First-principles data

| compound | system | functional | remark | stable defect charge at E_F − E_V = 0, with E_V that of Si [e] | q at E_F = E_CBM of Si [e] |
|---|---|---|---|---|---|
| near-interface Si vacancy in SiO2/Si(110) | 4.7 Å into Si from interface 1, 4-fold Si-coordinated site | HISS | one site in one model; shallow levels aren't counted; a nearby site is lower; a lower state of another sort isn't counted | 1 | -2 |